Computed values

With PBEsol, we obtain for GeHf3O8 (C2, #5) (+3.38% shear strain between [001] and [010]) a strain energy E_s of 1.895 meV/atom and a τ_shear of 0.670 GPa.
With r²SCAN+D3(BJ), we obtain for ilmenite-type LiNbO3 (R-3) (-1.2% biaxial strain in the (0001) plane) a strain energy E_s of 3.485 meV/atom and a mean in-plane stress (negative in compression) of -4.243 GPa.